Simulation summary

crystal	case	method	min. Mo-Ru interatomic distance, d$_{min}$ [Å]	min. Mo-Al interatomic distance, d$_{min}$ [Å]	Mo solute Bader net charge [e]	grain boundary expansion relative to the clean boundary, measured along the boundary normal [Å]
Mo on the Ru site at the Σ3 (112)[1$\bar{1}$0] symmetric tilt grain boundary of CsCl-type RuAl	1.15 solute atoms per nm²	DFT (r2SCAN)	2.36	2.62	-0.03	0.02